Formula  Space group  Functional  Remark  top zone-centre optical mode [cm-1]
Pb6S5Te  P2/m  PBEsol  without LO-TO splitting  228
La3CoAl3Si2  P-62m  PBEsol  without LO-TO splitting  304
Pb4Cd2Se5Te  P-3m1  PET-OMAD-S (machine-learned potential)  without LO-TO splitting  143
TiNbMo5  Fmm2  PET-OMAD-S (machine-learned potential)  without LO-TO splitting  250